Q: What does HSE06 give for the point defect In_Ga (9-fold site) in SrAu6Ga4 (P-6m2) (1/12 substitution)?
A: The density of states within about 0.4 eV of the Fermi level is 0.294 states/eV per atom.

Task: estimate the BLYP result for CaPtAl3 (Fmm2).
Answer: density of states within about 0.4 eV of the Fermi level 0.460 states/eV per atom

Task: estimate the r2SCAN+rVV10 result for the neutral point defect S_i in Pt3S2Se2Te2 (Cm) (36-atom supercell).
Answer: density of states within about 0.4 eV of the Fermi level 0.232 states/eV per atom

Q: What does PBEsol give for the neutral point defect V_Au in TiAu4Zn3 (P4/mmm) (32-atom supercell)?
A: The density of states within about 0.4 eV of the Fermi level is 0.512 states/eV per atom.

Task: estimate the r2SCAN result for the point defect Ga_Al (5-fold site) in Ca2Pt4Al3Si (P-4m2) (1/12 substitution).
Answer: density of states within about 0.4 eV of the Fermi level 0.447 states/eV per atom

Task: estimate the r2SCAN+SOC result for ordered Zr0.75Ti0.25N (I4/mmm).
Answer: density of states within about 0.4 eV of the Fermi level 0.398 states/eV per atom

Q: What does HSE06 give for CoNi3Cu2Al6 (P4mm)?
A: The density of states within about 0.4 eV of the Fermi level is 0.225 states/eV per atom, the spin polarisation near the Fermi level is -6.59 % and the largest spin moment on one atom is 1.294 μB.

Q: What does HSE06 give for the point defect Hf_Ta in TaCo2 (Fd-3m) (1/8 substitution) (remark: doubtful: the cells may be in different spin or electronic states, so their differences needn't come from the stated change)?
A: The density of states within about 0.4 eV of the Fermi level is 0.694 states/eV per atom, the spin polarisation near the Fermi level is -0.21 %, the net spin moment of the cell is 28.5 μB and the largest spin moment on one atom is 1.959 μB.

Task: estimate the PBEsol result for PuGe3 (P4/mmm).
Answer: density of states within about 0.4 eV of the Fermi level 1.209 states/eV per atom and largest spin moment on one atom 4.557 μB

Task: estimate the PBEsol result for V3WCo4Ge4 (Pm).
Answer: density of states within about 0.4 eV of the Fermi level 0.885 states/eV per atom and energy of mixing from VCoGe and WCoGe in the Pnma structure -5.033 meV/atom

Q: What does LDA give for the point defect Ni_Mg in AlB2-type MgB2 (1/8 substitution)?
A: The density of states within about 0.4 eV of the Fermi level is 0.240 states/eV per atom.

Task: estimate the WC result for TaRu3Si2 (P4/mmm).
Answer: density of states within about 0.4 eV of the Fermi level 0.517 states/eV per atom

Q: What does MN15-L give for Y4SbBi3 (P2/c) (remark: doubtful)?
A: The density of states within about 0.4 eV of the Fermi level is 0.148 states/eV per atom.

Q: What does HSE12s give for the point defect Ge_Pt (site 1 of 2) in D0c Pt3Al (dopant: Ge, 4.17%) (remark: doubtful: the cell's symmetry or starting geometry may have kept it from a lower structure)?
A: The density of states within about 0.4 eV of the Fermi level is 0.375 states/eV per atom.

Task: estimate the HISS result for As substituting for Ni in PdNiGe (P4/nmm) (1 in 8).
Answer: density of states within about 0.4 eV of the Fermi level 0.288 states/eV per atom

Task: estimate the BLYP result for BaIrRhGa5 (C2/m).
Answer: density of states within about 0.4 eV of the Fermi level 0.439 states/eV per atom

Q: What does HISS give for the point defect I_Se (site 3 of 4) in 6R-TaSe2 (1/16 substitution)?
A: The density of states within about 0.4 eV of the Fermi level is 0.346 states/eV per atom.

Task: estimate the BEEF-vdW result for Pt3CuAl2 (P4/mmm).
Answer: density of states within about 0.4 eV of the Fermi level 0.313 states/eV per atom

Q: What does HSE06 give for MgIrZn (Imma)?
A: The density of states within about 0.4 eV of the Fermi level is 0.366 states/eV per atom, the shear modulus (Hill average) is 66.97 GPa, the Young's modulus (Hill average) is 172.4 GPa and the Poisson's ratio (Hill average) is 0.287.

Task: estimate the MVS result for the point defect Ir_Ru in Ru2AlSi (P4/mmm) (1/16 substitution).
Answer: density of states within about 0.4 eV of the Fermi level 0.350 states/eV per atom

Q: What does AM05 give for the point defect Ga_Si (site 2 of 3) in Mg9Si5 (P63/m) (1/10 substitution)?
A: The density of states within about 0.4 eV of the Fermi level is 0.216 states/eV per atom.

Task: estimate the r2SCAN result for the neutral point defect V_Pt in FeCo3Pt4 (I4/mmm) (32-atom supercell).
Answer: density of states within about 0.4 eV of the Fermi level 0.650 states/eV per atom, spin polarisation near the Fermi level -55.36 %, net spin moment of the cell 44.22 μB and largest spin moment on one atom 3.419 μB

Q: What does r2SCAN give for the point defect Cl_N (3-fold site) in BaHf3N4 (P63/mmc) (1/24 substitution)?
A: The density of states within about 0.4 eV of the Fermi level is 0.267 states/eV per atom.

Q: What does mBEEF give for the point defect Cd_Al in Fe2AlB2 (P4/mbm) (1/6 substitution)?
A: The density of states within about 0.4 eV of the Fermi level is 0.224 states/eV per atom, the spin polarisation near the Fermi level is 12.75 %, the net spin moment of the cell is 16.91 μB and the largest spin moment on one atom is 1.518 μB.

Q: What does LDA give for Br substituting for O (next to 2 Cu) in Ba2CuO3 (Immm) (1 in 15)?
A: The density of states within about 0.4 eV of the Fermi level is 0.116 states/eV per atom.

Q: What does r2SCAN+SOC give for Y2Co4GaGe3 (C222)?
A: The density of states within about 0.4 eV of the Fermi level is 0.738 states/eV per atom.

Q: What does v2-sregTM give for a neutral In vacancy in Mg9In4 (I4/m) (39-atom cell)?
A: The density of states within about 0.4 eV of the Fermi level is 0.406 states/eV per atom.

Q: What does SG4 give for a neutral N interstitial in Hf3ZrN2 (P-3m1) (36-atom cell)?
A: The density of states within about 0.4 eV of the Fermi level is 0.570 states/eV per atom.

Task: estimate the r2SCAN+rVV10 result for the point defect Cr_V in MoVSe2Te2 (P3m1) (1/4 substitution).
Answer: density of states within about 0.4 eV of the Fermi level 0.225 states/eV per atom, spin polarisation near the Fermi level 50.54 %, net spin moment of the cell 5.001 μB and largest spin moment on one atom 2.609 μB

Task: estimate the r2SCAN+SOC result for ZrCuSn (P63mc).
Answer: density of states within about 0.4 eV of the Fermi level 0.384 states/eV per atom

Q: What does revTPSS give for the point defect Hg_Al in NiAs-type AlP (P63/mmc) (1/18 substitution)?
A: The density of states within about 0.4 eV of the Fermi level is 0.235 states/eV per atom.

Q: What does r2SCAN give for the point defect As_Si in B2 FeSi (1/16 substitution)?
A: The density of states within about 0.4 eV of the Fermi level is 0.594 states/eV per atom.